Calculated properties

[r2SCAN meta-GGA] H_i in a-SnO2, number of atoms: 156, sample index: 4 (remark: a learned potential made the glass; not checked against measurements): mean energy over all O sites, relative to the most stable form found (charge +1) = 1.08 eV, standard deviation of the energy over all O sites (charge +1) = 0.42 eV